Computed values

Formula  Symmetry  System  Theory  Remark  Result
splitting of chemisorbed Rh(CH₂CHCH) into a rhodium adatom and adsorbed CH₂CHCH on Rh(111)  -  -  harmonic transition-state theory on optB88-vdW//rev-vdW-DF2  the same calculation in rev-vdW-DF2 missed its lab check on barriers  log10 of the forward rate constant in s⁻¹ at 200 °C 7.0; log10 of the forward rate constant in s⁻¹ at 300 °C 8.1; log10 of the forward rate constant in s⁻¹ at 400 °C 8.8; log10 of the reverse rate coefficient in s⁻¹ per surface site at 300 °C, for unit coverages of the reacting species 11.6
pristine TiN(100)  -  N atom (in C6H18HfN3; bonded to 2 C and Hf) of the adsorbed product of the step Hf(NMe2)4 → Hf(NMe2)3* + NMe2*, θ = 0.86 nm⁻²  RPBE ΔSCF on r2SCAN+rVV10 geometries  not checked against measurements; the program warned about the relaxation's electronic state; the product may have lower forms; the hole is probably overscreened in this small cell  N 1s XPS chemical shift vs. N bonded to 2 C and Hf in tetrakis(dimethylamido)hafnium vapor with the work function of the adsorbate-free surface added -1.15 eV
[Ba(HO₂)(H₂O)₈]⁺ in aqueous solution  -  capped square antiprismatic, singlet, ligand bound by 1 O, protonated at O; ligand, in any protonation state: peroxide  B3LYP-D4/C-PCM with no outer waters  -  length of the O–H bond to the most positive H atom 0.970 Å; vibrational ZPE 531.7 kJ mol⁻¹; Ba coordination number 9
Cl-loss channel forming AlBr⁻ in DEA to gaseous AlClBr  -  -  PBE0-D3(BJ)//ωB97X-D3(BJ)  not checked against measurements  thermochemical onset at 0 K 2.73 eV
Mg+Hf co-substituted AlN in the zinc blende structure (cation site fractions: Mg 4.17%, Hf 4.17%)  -  fully relaxed, single Al₄₄Mg₂Hf₂N₄₈ SQS  r2SCAN+rVV10  the same calculation in HSE06 missed its lab check  computed E_g (counting any defect levels) 2.77 eV
one Cl atom replacing one O atom in amorphous In-Ga-Zn oxide (In:Ga:Zn atomic ratio 3:2:1)  -  on O site, pre-defect bond distances 1.97 Å to Ga and 2.12/2.19/2.22 Å to In  HISS  a learned potential made the glass; not checked against measurements; one site in one model  transition level ε(+/−) measured down from the CBM -0.85 eV
amorphous SiO₂ with 4.1×10¹⁴ OH/cm²  -  reaction O-[C5H13O2Si]* + Hf(NEtMe)4 → O-Hf(NEtMe)3* + [C5H13O2Si]NEtMe (Hf(NEtMe)4 = tetrakis(ethylmethylamido)hafnium) at a full inhibitor layer of trimethoxy(propyl)silane (bound by Si(nPr)(OMe)3 + H* → SiC5H13O2* + CH4O; 2.8 per nm²), less one molecule per cell,, slab cell with a surface area of 1.45 nm²  r2SCAN+rVV10  not checked against measurements; crowded by its periodic images; one patch of a glass that a learned potential made; the slab has a lower form  activation barrier from the adsorbed state 2.30 eV
AlH(CH₃)₂I* + TaI₄* → Al(CH₃)₂I* + TaHI₄* on Al₃Ta(110) (Al termination)  -  -  harmonic transition-state theory on rev-vdW-DF2  this method missed its lab check on barriers; close to its periodic image, so may depend on the cell's size; only an estimate, as no saddle converged; further bonds break past the saddle  log10 of the forward rate constant in s⁻¹ at 200 °C, per site at unit coverages 0.2; log10 of the forward rate constant in s⁻¹ at 300 °C, per site at unit coverages 2.4; log10 of the forward rate constant in s⁻¹ at 400 °C, per site at unit coverages 4.0; log10 of the reverse rate coefficient in s⁻¹ per surface site at 300 °C, for unit coverages of the reacting species 1.9
amorphous Ga-Zn oxide (Ga:Zn = 1:1)  -  Zn atom (with a share of the trapped electrons; neighbours O at 1.96, 2.01 and 2.21 Å; nearest metal Ga at 2.38 Å; 1.82 Å from the defect) at an O vacancy holding one H (charge -1; as H on metal; the missing O was bonded to 2 Ga and 2 Zn; nearest metals Ga at 1.3 Å, Zn at 1.8 Å, Zn at 2.1 Å, Zn at 3.2 Å and Zn at 3.4 Å)  DFT (r2SCAN)  not checked against measurements; a learned potential made the glass; metals trap two of the electrons, and in HSE06 such forms are almost never as stable as charge +1; without the cell's charged background, about 0.2 eV higher per unit of positive charge; with the core hole its sign may differ  initial-state Zn 1s binding energy relative to the average for zinc in the defect-free film 0.19 eV; initial-state Zn 1s core-level binding energy shift relative to the same atom in the defect-free structure 0.72 eV
isolated neutral C–Ag atom pair  -  ΔE = E_pair − ΣE_atom, lowest electronic state identified  scalar-relativistic MP2  not checked against measurements  interaction energy ΔE_int at 0.15 Å 9285.4 eV; interaction energy ΔE_int at 0.2 Å 5470.3 eV; interaction energy ΔE_int at 0.25 Å 3437.8 eV; interaction energy ΔE_int at 0.3 Å 2248.5 eV; interaction energy ΔE_int at 0.35 Å 1531.5 eV; interaction energy ΔE_int at 0.4 Å 1084.9 eV
Si₀.₅Ge₀.₅(100) surface with OH bound to the Si atom and H to the Ge atom of each dimer, on alternating sides of the row  -  N atom (in C6H18HfN3; bonded to 2 C and Hf; one of 3 alike) of the adsorbed product of the step O-H* + Hf(NMe2)4 → O-Hf(NMe2)3* + HNMe2, θ = 0.82 nm⁻²  PBEsol ΔSCF on r2SCAN+rVV10 geometries  not checked against measurements; one random arrangement of the alloy; the product may have lower forms  N 1s XPS chemical shift vs. N bonded to 2 C and one Hf in gaseous tetrakis(dimethylamido)hafnium -0.56 eV
Ge–Ge bond cleavage in Ge(GeH₃)(OH)₂-GeH₃ (Ge cluster model) by H2O, assisted by H₃PO₄, in aqueous solution  -  1 M etchant, +3 explicit H2O, direct reaction, no adduct formed  r2SCAN-D4/SMD//B3LYP-D4  this method missed its lab check; in ωB97M-V/SMD it lies below a neighboring minimum, so is no barrier from that side  G(TS1) − G(separated reactants) for Ge–O formation, Ge–Ge cleavage and H transfer at 25 °C 124.5 kJ mol⁻¹
O vacancy occupied by a single H atom in amorphous In-Ga-Zn-O (In:Ga:Zn = 4:1:1)  -  mean over 4 sites with 4 In around the site, Fermi level at the conduction band minimum, against ½O2 and ½H2  hybrid DFT (HSE06)  a learned potential made the glass; not checked against measurements  defect formation energy E^f[X^q] for q = +1 2.96 eV
gaseous ReO2Cl3⁻  -  doublet, anion of: trichlorodioxorhenium  ωB97X-D3(BJ)  -  Hirshfeld charge on Re 0.57 e; Hirshfeld charge per O atom -0.33 e; lowest Hirshfeld partial charge on any Cl atom -0.33 e; maximum Hirshfeld partial charge among the Cl atoms -0.26 e; Hirshfeld ρ_s(Re) 0.64; per-atom O Hirshfeld spin population 0.11
product complex of the gas-phase silylation Mo((CH3)3CN)2(N(CH3)2)2 + SiH4 → Mo((CH3)3CN)2(N(CH3)2)(SiH3) + HN(CH3)2  -  total electron spin 0  ωB97X-D3(BJ)  -  relative entropy at 298 K and 1 bar (vs. separated reactants) -177.5 J/(mol K); overall charge on the first reactant's atoms by Hirshfeld (stockholder) partitioning 0.08 e
Cu  Fm-3m  Zr-O pair (Zr on Cu's site and interstitial O), 108-site supercell  DFT (r2SCAN)  not checked against measurements; only an order of magnitude, with no vibrational entropy  common logarithm of the equilibrium pair formation constant at 100 °C (pairs over the product of unbound solutes, each normalised per host atom, at infinite dilution) 16.4; common logarithm of the equilibrium pair formation constant at 400 °C (pairs over the product of unbound solutes, each normalised per host atom, at infinite dilution) 9.5
H⁻ + Pb channel in DEA to gaseous PbH  -  -  r2SCAN-D4//ωB97X-D3(BJ)  not checked against measurements; an atom's spin-orbit lowering may be too small  thermochemical onset at 0 K 1.27 eV
β-Si₃N₄  -  pair made of a missing nitrogen atom and oxygen on the nitrogen site (VN–ON), charge +1, spin 1/2, on the N site with 3 Si at a mean 1.73 Å and the N site with 3 Si at a mean 1.74 Å, about Cs symmetry, nucleus: Si with 3 N at 1.71 Å, 2.51 Å from the atom with the most spin  PBEsol on HSE06 geometries  this charge is never the stable one; the isotropic part lacks core polarization  isotropic hyperfine interaction with the ²⁹Si nucleus -260 MHz; axial spin-dipolar term b of the ²⁹Si A-tensor (A∥ = a_iso + 2b) -24.4 MHz
isolated neutral Na–As atom pair  -  lowest state found, V(r)/(Z_1Z_2e²/4πε_0r)  scalar-relativistic r2SCAN  not checked against measurements  screening function at r = 1.1 Å 0.00800; screening function at r = 1.2 Å 0.00589; screening function at r = 1.3 Å 0.00443; screening function at r = 1.4 Å 0.00339; screening function at r = 1.5 Å 0.00263; screening function at r = 1.6 Å 0.00204
Si(OEt)4 adsorbed on bare amorphous InGaZnO4  -  undissociated, 0.86 molecules/nm²  r2SCAN+rVV10  one small patch, and a learned potential made the glass; at best metastable, as a reacted form is lower in r2SCAN+rVV10  shortest O-Zn bond length between adsorbate and surface 2.04 Å; shortest O-Ga bond length between adsorbate and surface 1.90 Å; shortest Si-O bond length between adsorbate and surface 1.68 Å; largest adsorption-induced change in Si-O bond length 0.276 Å; largest adsorption-induced change in C-O bond length 0.028 Å
amorphous Ga-Zn oxide (Ga:Zn = 1:5)  -  O atom (bonded to 1 Ga and 2 Zn; to 4 Zn without the defect; 2.33 Å from the defect) at an O vacancy holding two H (charge +2; as one H on metal and a hydroxyl; the missing O was bonded to 2 Ga and 1 Zn; nearest metals Ga at 1.4 Å, Zn at 1.9 Å, Ga at 2.3 Å, Zn at 3.6 Å and Zn at 3.6 Å)  HSE06 on r2SCAN geometries  such values missed their lab check; a learned potential made the glass; includes a lasting rearrangement of the glass; the sign means little, as η is near 1  ¹⁷O quadrupole coupling constant (C_Q) 5.20 MHz
an isolated pair of neutral C and S atoms  -  lowest electronic state found, relative to the separate atoms  scalar-relativistic CCSD(T)  not checked against measurements  interaction energy ΔE_int at 0.07 Å 12351.0 eV; interaction energy ΔE_int at 0.1 Å 7318.5 eV; interaction energy ΔE_int at 0.125 Å 5148.4 eV; interaction energy ΔE_int at 0.2 Å 2319.9 eV; interaction energy ΔE_int at 0.25 Å 1512.0 eV; interaction energy ΔE_int at 0.3 Å 1018.0 eV
LuNi₄B  P6/mmm, hexagonal  -  hybrid DFT (HSE06)  not checked against measurements; this method has a lower state, which isn't used  spin-summed Fermi surface area 18.8 Å⁻²; v_F (Fermi-surface average) 6.22 ×10⁵ m/s; density of states at the Fermi level 0.240 states/(eV atom)
amorphous In-Ga oxide (In:Ga = 3:1)  -  O atom (bonded to 3 In; 3.06 Å from the defect) at an O vacancy (charge +2; the missing O was bonded to 4 In; nearest metals In at 2.0 Å, In at 2.2 Å, In at 2.3 Å, In at 3.0 Å and Ga at 3.2 Å)  HSE06 on r2SCAN geometries  such values missed their lab check; a learned potential made the glass; the sign means little, as η is near 1  ¹⁷O quadrupole coupling constant (C_Q) 4.40 MHz
Pd2Sb  Cmc21  r2SCAN structure, axes a < c < b  LAK + Boltzmann transport with a constant relaxation time  the same calculation in r2SCAN missed its lab check on Hall coefficients for a constant mean free path; a component's sign depends on the scattering that is assumed  ordinary Hall effect (OHE) coefficient in a weak a-axis magnetic field at 295 K (negative for electrons) -14.3 ×10⁻¹⁰ m³/C; ordinary Hall coefficient R_0 at 295 K in a weak field parallel to b (negative for electron-like carriers) 2.51 ×10⁻¹⁰ m³/C; ordinary Hall resistivity per unit field ρ_H/B at 295 K for weak B along c (negative for electron-like conduction) -5.62 ×10⁻¹⁰ m³/C; orientationally averaged weak-field ordinary Hall coefficient at 295 K -5.80 ×10⁻¹⁰ m³/C
Ni adatom on Ni/Si-terminated δ-Ni2Si(001)  -  non-reconstructed surface, lowest-γ termination  RPBE  not checked against measurements; this ideal face wouldn't be stable in equilibrium  effective formation energy (stoichiometric bulk reference, 300 °C) -0.21 eV
amorphous In-Zn mixed oxide with a molar In-to-Zn ratio of 1:1  -  In atom (bonded to 6 O; 3.49 Å from the defect) at interstitial H (charge -1; as a hydroxyl; nearest metals In at 2.6 Å, Zn at 2.6 Å, In at 2.6 Å, Zn at 2.7 Å and In at 2.9 Å)  DFT (r2SCAN)  not checked against measurements; a learned potential made the glass; it may ionize in a larger cell; metals trap two of the electrons, and in HSE06 such forms are almost never as stable as charge +1; without the cell's charged background, about 0.2 eV higher per unit of positive charge; with the core hole its sign may differ  initial-state In 1s binding energy relative to the average for indium in the defect-free film -0.09 eV; initial-state In 1s core-level binding energy shift relative to the same atom in the defect-free structure 0.10 eV
an O vacancy with added H near the interface of amorphous HfO2 on amorphous In3GaZn2O8  -  5.1 Å into the amorphous HfO2 from interface 1  hybrid DFT (HSE06)  one site in one model  net spin polarization N↑ − N↓ in charge state +1 0.00 Bohr magnetons; shortest interatomic distance from the H atom to a bonded neighbour, Hf, charge state +1 1.957 Å; IAO charge on the hydrogen atom (q = +1) -0.34 e
dissociation of gas-phase NbOF⁺ into NbF⁺ and O  -  -  ωB97M-V//ωB97X-D3(BJ)  not checked against measurements; unsure, as CCSD(T) disagrees  0 K dissociation energy 6.64 eV
complex stacking fault on (1 1 1) with displacement vector 1/6[1 1 -2] in L12 Al3Lu  -  -  RPBE  not checked against measurements  stacking fault energy 0.463 J/m²
bare Ru(0001) slab  -  (benzene)(1,3-cyclohexadiene)ruthenium adsorbed on a full inhibitor layer of acetic acid (bound by AcOH → C2H3O2* + ½ H2; 7.6 per nm²), lateral cell area 1.57 nm², under 10 Pa of gas  transition-state theory on rev-vdW-DF2//r2SCAN+rVV10  not checked against measurements; with estimated vibrations  base-10 logarithm of the equilibrium fractional coverage of the intact adsorbate at 250 °C, without reactions -11.5
the gas-phase dissociative ionization e⁻ + NbI5 → NbI4⁺ + I + 2 e⁻  -  -  PBE0-D3(BJ)//ωB97X-D3(BJ)  not checked against measurements  thermochemical onset at 0 K 8.57 eV